ordered InAs₀.₇₅P₀.₂₅ in P4̄3m, cubic, Ge-on-P substitution (Ge_P), 1 in every 4 substituted
functional: GGA-PBE
remark: doubtful
energy of substitution: 1.07 eV

ordered Ge₀.₃Si₀.₇ in C2, monoclinic, In-on-Ge substitution (In_Ge) (site 1 of 2), 1 in every 9 substituted
functional: GGA-PBE
energy of substitution: 1.29 eV

InBP₂ in R3m, rhombohedral, Ge-on-P substitution (Ge_P) (4-fold site), 1 in every 14 substituted
functional: GGA-PBE
energy of substitution: 1.40 eV

HfSiS in P4/nmm, Zr substituting for Hf, under -1% of biaxial strain in the (001) plane, 1 in 8
functional: PET-OMat-S (machine-learned potential)
energy of substitution: -0.23 eV

epsilon-TaN in P6̄2m, hexagonal, C-on-N substitution (C_N), 1 in every 18 substituted
functional: MACE-MPA-0 (machine-learned potential)
energy of substitution: 1.65 eV

MgZn₅O₆ in P3m1, trigonal, Cl-on-O substitution (Cl_O) (site 2 of 6), 1 in every 18 substituted
functional: GGA-PBEsol
energy of substitution: 2.28 eV

ordered TiPtSi₀.₅Ge₀.₅ in P4̄m2, tetragonal, Cu-on-Pt substitution (Cu_Pt), 1 in every 8 substituted
functional: r²SCAN
energy of substitution: 2.85 eV

ordered Zr₀.₅Ti₀.₅O₂ in C2/m, monoclinic, Sb-on-Ti substitution (Sb_Ti), 1 in every 6 substituted
functional: GGA-PBE
remark: doubtful: it includes the strain energy of another functional's geometry
energy of substitution: 7.50 eV

ordered Hf₀.₅Ti₀.₅Si₂ in F222, orthorhombic, W-on-Ti substitution (W_Ti), 1 in every 6 substituted
functional: PET-MAD-S 1.6 (machine-learned potential)
energy of substitution: 0.85 eV

WMo3SSe7 in P3m1, Bi substituting for Se (site 1 of 7), 1 in 21
functional: PBE+D3(BJ)
energy of substitution: 2.09 eV

SnPtSe₄ in P3̄m1, trigonal, Sb-on-Sn substitution (Sb_Sn), 1 in every 4 substituted
functional: vdW-DF-C09
remark: doubtful: it includes the strain energy of another functional's geometry
energy of substitution: 0.72 eV

ordered Mg₀.₂Zn₀.₈S₀.₂Se₀.₈ in Cm, monoclinic, As-on-Se substitution (As_Se) (site 3 of 4), 1 in every 12 substituted
functional: GGA-PBE
remark: doubtful
energy of substitution: 2.64 eV

R8 Ge, substitutional In atom (In_Ge) (site 2 of 2), 1 in every 32 substituted
functional: r²SCAN
remark: doubtful: it includes the strain energy of another functional's geometry
energy of substitution: 0.43 eV

MoSTe in P3̄m1, trigonal, Se-on-Te substitution (Se_Te), 1 in every 8 substituted
functional: GGA-PBE
remark: doubtful: it includes the strain energy of another functional's geometry
energy of substitution: -0.78 eV

Nb₂CP MAX phase, Ta-on-Nb substitution (Ta_Nb), 1 in every 16 substituted
functional: rev-vdW-DF2
remark: doubtful: it includes the strain energy of another functional's geometry
energy of substitution: 0.01 eV

As4P in Cm, Sb substituting for As (site 3 of 8), 1 in 24
functional: PET-OMAD-S (machine-learned potential)
remark: doubtful: it includes the strain energy of another functional's geometry
energy of substitution: 0.24 eV